Computed values

r2SCAN run on P42/nmc tetragonal ZrO2 containing 6.25% germanium and 6.25% cerium on the metal sites, cell and ions relaxed to zero stress, single Zr28Ge2Ce2O64 SQS cell (remark: the same calculation in r2SCAN+rVV10 missed its lab check) finished: mean static permittivity (at fixed strain) = 33.1, lowest principal static permittivity (at fixed strain) = 30.7, middle principal static permittivity (at fixed strain) = 31.0, highest principal static permittivity (at fixed strain) = 37.6
LDA run on perovskite CaTiO3 with 1 Ca replaced by Nd and 1 Ti by Al in a supercell of 8 formula units, one SQS supercell relaxed to zero stress, P1 symmetry, apc ≤ bpc ≤ cpc, monodomain, fixed-strain response at T = 0 K (remark: the same calculation in r2SCAN+rVV10 missed its lab check; the perovskite cell's tilts and polarity may come from its cation order; the cell is polar, so this may be a frozen ferroelectric's response; r2SCAN+rVV10 overestimates undoped CaTiO3's permittivity) finished: mean static permittivity = 109, static permittivity along a = 99.8, static permittivity along b = 121, static permittivity along c = 106
r²SCAN+rVV10 with PBEsol's Born charges and ε∞ run on Y-substituted perovskite BaZrO3 (1 Y_Zr + 1 H_i per 8 f.u.), most favorable arrangement found, cell and ions relaxed, space group P1, pseudo-cubic axes with a ≤ b ≤ c, monodomain fixed-strain response at 0 K (remark: this method missed its lab check; the cell is polar, so this may be a frozen ferroelectric's response) finished: mean static permittivity = 44.7, static permittivity along a = 40.4, static permittivity along b = 52.2, static permittivity along c = 41.4
r²SCAN+rVV10 with PBEsol's Born charges and ε∞ run on Al-substituted perovskite SrZrO3 (1 Al_Zr + 1 H_i per 8 f.u.), most favorable arrangement found, cell and ions relaxed, space group P1, pseudo-cubic axes with a ≤ b ≤ c, monodomain fixed-strain response at 0 K (remark: this method missed its lab check; the cell is polar, so this may be a frozen ferroelectric's response) finished: mean static permittivity = 35.7, static permittivity along a = 36.7, static permittivity along b = 32.8, static permittivity along c = 37.5
r²SCAN+rVV10 run on P42/nmc tetragonal HfO2 containing 12.5% scandium and 6.25% molybdenum on the metal sites, cell and ions relaxed to zero stress, single Hf26Sc4Mo2O64 SQS cell (remark: this method missed its lab check; the tetragonal cell is distorted, and is tetragonal only on average) finished: mean static permittivity (at fixed strain) = 31.7, lowest principal static permittivity (at fixed strain) = 21.8, middle principal static permittivity (at fixed strain) = 32.9, highest principal static permittivity (at fixed strain) = 40.5
HSE06 run on Mg- and Nb-codoped o-HfO2 (Pca2₁), Mg at 3.12% and Nb at 6.25% of the cation sublattice, cell and ions relaxed to zero stress, single Hf29Nb2MgO64 SQS cell finished: mean static permittivity (at fixed strain) = 22.0, static permittivity along the long axis a (at fixed strain) = 19.2, static permittivity along b (at fixed strain) = 24.1, static permittivity along the polar axis c (at fixed strain) = 22.7
r2SCAN run on monoclinic (P21/c) ZrO2 with Mg on 6.25% of the cation sites and Nb on 12.5% of the cation sites, stress-free, one quasi-random Zr26Nb4Mg2O64 cell finished: mean static permittivity (at fixed strain) = 21.4, lowest principal static permittivity (at fixed strain) = 17.5, middle principal static permittivity (at fixed strain) = 22.3, highest principal static permittivity (at fixed strain) = 24.5
PBEsol run on periodic stack of TiO2 and SnO2 (101) layers sharing one rutile lattice, 3 and 1 cation planes in turn, stress-free, space group Pc, the ideal rutile cell's axes, single domain at 0 K and fixed strain (remark: the same calculation in r2SCAN+rVV10 missed its lab check; the rutile cell can't hold a distortion that may lower it; functionals disagree on whether it's polar; the cell is polar, so this may be a frozen ferroelectric's response; undoped rutile TiO2 comes out much too soft) finished: mean static permittivity = 64.9, static permittivity normal to the layers = 43.8, static permittivity along a = 63.1, static permittivity along b = 78.6, static permittivity along c = 53.1
r2SCAN run on monoclinic P21/c Hf0.5Zr0.5O2 co-doped with Y (9.38%) and V (9.38%) on the cation sublattice, cell and ions relaxed to zero stress, single Hf13Zr13Y3V3O64 SQS cell finished: mean static permittivity (at fixed strain) = 22.2, lowest principal static permittivity (at fixed strain) = 17.3, middle principal static permittivity (at fixed strain) = 23.5, highest principal static permittivity (at fixed strain) = 25.8
r2SCAN run on tetragonal (P42/nmc) HfO2 with Lu on 6.25% of the cation sites and compensating vacancies on 1.56% of the O sites, clamped to the polar phase's (111) plane at 0% biaxial strain, in its own lowest orientation, one quasi-random Hf30Lu2O63 cell (remark: the same calculation in r2SCAN+rVV10 missed its lab check; the tetragonal cell is distorted, and is tetragonal only on average) finished: mean static permittivity (at fixed strain) = 43.2, static permittivity normal to the film (at fixed strain, with its fourfold axis at about 55° to the film's normal) = 39.8, lowest principal static permittivity (at fixed strain) = 19.2, middle principal static permittivity (at fixed strain) = 45.4, highest principal static permittivity (at fixed strain) = 65.1
r2SCAN run on tetragonal P42/nmc HfO2 containing 6.25 La atoms per 100 cation sites and 1.56 compensating vacancies per 100 O sites (dopants successively filling adjacent cation sheets normal to the polar phase's [010] direction), Hf30La2O63 supercell, cell shape and volume relaxed to zero stress (remark: the same calculation in r2SCAN+rVV10 missed its lab check; the tetragonal cell is distorted, and is tetragonal only on average) finished: mean static permittivity (at fixed strain) = 28.3, lowest principal static permittivity (at fixed strain) = 23.9, middle principal static permittivity (at fixed strain) = 28.1, highest principal static permittivity (at fixed strain) = 32.8
r²SCAN+rVV10 with PBEsol's Born charges and ε∞ run on rutile TiO2 with 2 In for Ti and 1 W for Ti in 16 formula units, lowest arrangement found, stress-free, space group P1, the ideal rutile cell's axes a ≤ b, single domain at 0 K and fixed strain (remark: this method missed its lab check; the rutile cell can't hold a distortion that may lower it; undoped rutile TiO2 comes out much too soft) finished: mean static permittivity = 133, static permittivity along a = 94.7, static permittivity along b = 97.5, static permittivity along c = 207
PBEsol run on tetragonal (P42/nmc) ZrO2 with V on 6.25% of the cation sites and N on 3.12% of the anion sites, stress-free, one quasi-random Zr30V2O62N2 cell (remark: the same calculation in r2SCAN+rVV10 missed its lab check) finished: mean static permittivity (at fixed strain) = 49.6, lowest principal static permittivity (at fixed strain) = 21.6, middle principal static permittivity (at fixed strain) = 57.9, highest principal static permittivity (at fixed strain) = 69.4
LDA run on 8-formula-unit perovskite SrHfO3 cell containing 2 Bi in place of Sr and 1 vacant Sr site, lowest-energy config. found, stress = 0, SG Pm, pseudocubic a ≤ b ≤ c, single domain, 0 K, const. strain (remark: the same calculation in r2SCAN+rVV10 missed its lab check; the cell is polar, so this may be a frozen ferroelectric's response) finished: mean static permittivity = 34.8, static permittivity along a = 40.9, static permittivity along b = 28.9, static permittivity along c = 34.6
r²SCAN+rVV10 with PBEsol's Born charges and ε∞ run on anatase TiO2 with 1 La for Ti and 1 Cl for O in 16 formula units, lowest arrangement found, stress-free, space group P1, the ideal anatase cell's axes a ≤ b, single domain at 0 K and fixed strain (remark: this method missed its lab check; the cell is polar, so this may be a frozen ferroelectric's response) finished: mean static permittivity = 35.7, static permittivity along a = 41.5, static permittivity along b = 42.4, static permittivity along c = 23.4
r²SCAN+rVV10 run on Hf0.5Zr0.5O2 in the tetragonal P42/nmc phase with 12.5% titanium substitution on the cation sublattice, film constrained in plane to the (111) net of the polar phase, biaxially strained by +2%, own lowest-energy orientation, alloy modeled by one Hf14Zr14Ti4O64 SQS (remark: this method missed its lab check; the tetragonal cell is distorted, and is tetragonal only on average; linear only in small fields) finished: mean static permittivity (at fixed strain) = 47.3, static permittivity normal to the film (at fixed strain, with its fourfold axis at about 55° to the film's normal) = 37.3, lowest principal static permittivity (at fixed strain) = 18.5, middle principal static permittivity (at fixed strain) = 45.4, highest principal static permittivity (at fixed strain) = 77.8
r²SCAN+rVV10 run on monoclinic (P21/c) HfO2 with Y on 6.25% of the cation sites, Ce on 3.12% of the cation sites and compensating vacancies on 1.56% of the O sites, stress-free, one quasi-random Hf29Y2CeO63 cell finished: mean static permittivity (at fixed strain) = 17.9, lowest principal static permittivity (at fixed strain) = 15.2, middle principal static permittivity (at fixed strain) = 18.6, highest principal static permittivity (at fixed strain) = 19.9
r²SCAN+rVV10 run on Ti-substituted Pca2₁ Hf0.75Zr0.25O2, 3.12% of cation sites, cell and ions relaxed to zero stress, single Hf23Zr8TiO64 SQS cell finished: mean static permittivity (at fixed strain) = 23.0, static permittivity along the long axis a (at fixed strain) = 20.3, static permittivity along b (at fixed strain) = 25.1, static permittivity along the polar axis c (at fixed strain) = 23.7
LDA run on BaTiO3/BaZrO3 superlattice (perovskite structure, (110) orientation), 3 and 1 cation planes in turn, stress-free, space group Pmm2, pseudocubic axes a ≤ b, single domain at 0 K and fixed strain (remark: the same calculation in r2SCAN+rVV10 missed its lab check; the cell is polar, so this may be a frozen ferroelectric's response) finished: mean static permittivity = 97.1, static permittivity normal to the layers = 122, static permittivity along a = 132, static permittivity along b = 132, static permittivity along c = 26.3
HSE06 run on monoclinic P21/c ZrO2 co-doped with Mg (6.25%) and Mo (6.25%) on the cation sublattice, cell and ions relaxed to zero stress, single Zr28Mg2Mo2O64 SQS cell finished: mean static permittivity (at fixed strain) = 21.4, lowest principal static permittivity (at fixed strain) = 16.9, middle principal static permittivity (at fixed strain) = 22.8, highest principal static permittivity (at fixed strain) = 24.5
LDA run on monoclinic P21/c ZrO2 co-doped with Ba (3.12%) and W (3.12%) on the cation sublattice, cell and ions relaxed to zero stress, single Zr30BaWO64 SQS cell finished: mean static permittivity (at fixed strain) = 20.8, lowest principal static permittivity (at fixed strain) = 17.0, middle principal static permittivity (at fixed strain) = 21.7, highest principal static permittivity (at fixed strain) = 23.7
PBEsol run on Y- and V-codoped o-HfO2 (Pca2₁), Y at 3.12% and V at 3.12% of the cation sublattice, cell and ions relaxed to zero stress, single Hf30YVO64 SQS cell finished: mean static permittivity (at fixed strain) = 25.7, static permittivity along the long axis a (at fixed strain) = 23.9, static permittivity along b (at fixed strain) = 27.2, static permittivity along the polar axis c (at fixed strain) = 26.0
HSE06 run on polar orthorhombic (Pca21) HfO2 with Sr on 3.12% of the cation sites and Mo on 3.12% of the cation sites, stress-free, one quasi-random Hf30SrMoO64 cell finished: mean static permittivity (at fixed strain) = 23.3, static permittivity along the long axis a (at fixed strain) = 19.6, static permittivity along b (at fixed strain) = 25.0, static permittivity along the polar axis c (at fixed strain) = 25.3
r²SCAN+rVV10 with PBEsol's Born charges and ε∞ run on rock-salt MgO with 2 Zr for Mg and 2 Mg vacancies in 16 formula units, lowest arrangement found, stress-free, space group C2/m, pseudocubic axes a ≤ b ≤ c, single domain at 0 K and fixed strain (remark: this method missed its lab check; r2SCAN+rVV10 misses the rise in permittivity seen in real (Be,Mg)O films) finished: mean static permittivity = 12.8, static permittivity along a = 10.7, static permittivity along b = 13.8, static permittivity along c = 13.8